Simulation summary

vdW-DF2 predicts that SrCu$_2$Al in R-3m, #166 has a bulk modulus of 50 GPa. PBEsol predicts that SrTa2Pt2 in I4/mmm has a second-order elastic constant C$_{33}$ of 155.0 GPa, a second-order elastic constant C$_{44}$ of 51.84 GPa, an isotropically averaged Drude plasma energy of 4.103 eV, an ab-plane unscreened plasma frequency of 4.053 eV, a Drude ħω_p (c-axis component) of 4.202 eV and a direction-averaged ρλ of 16.55 10⁻¹⁶ Ω m². PBEsol predicts that Al$_8$P$_7$As in F-43m, #216 has a theoretical min. direct gap of 1.280 eV. r2SCAN gives Gd$_3$AlO in P-4m2, #115 a volume per atom of 22 Å3/atom. BLYP predicts that cubic BAs in F-43m has a maximum zone-centre phonon frequency ω$_{max}$ of the modelled cell of 652.1 1/cm. optPBE-vdW predicts that Zr$_3$S$_5$Te in P3m1, #156 (under an applied pressure of 3 GPa) has a volume per atom of 23 Å3/atom. HSE06 gives YNi$_2$Al$_3$ in P6/mmm, #191 a DOS near E$_F$ (about ±0.2 eV) of 0.417 states/eV per atom. HSE06 predicts that rock-salt CaO in Fm-3m, #225 has a theoretical min. direct gap of 5.679 eV. In the lab, it shows a smallest direct gap of 6.88 eV (NaCl structure, 2 K, at X).